DFT results

the gas-phase protolysis WH2Cp2 + H2O2 → WH(OOH)Cp2 + H2 / r²SCAN-D4//ωB97X-D3(BJ) (remark: the same calculation in ωB97M-V missed its lab check on transition metals' reaction enthalpies) / ΔH_rxn at 298 K -35.8 kJ/mol
amorphous oxide of Ga and Zn in the atomic ratio 1:5, O atom (bonded to 1 Ga and 3 Zn; 3.22 Å from the defect) at an O vacancy holding one H (charge +1; as H on metal; the missing O was bonded to 4 Zn; nearest metals Zn at 1.9 Å, Zn at 2.0 Å, Zn at 2.0 Å, Zn at 2.4 Å and Zn at 3.1 Å) / LAK on r²SCAN geometries (remark: such values missed their lab check; a learned potential made the glass) / ¹⁷O QCC (C_Q) 3.00 MHz